Computed values

Crystal; Symmetry; Method; Volume [Å³ per atom]
SrPb4Se5; #71; PET-OMAD-S (machine-learned potential); 28.8
Fe5MnCoNi5; #8; DFT-r2SCAN; 11.4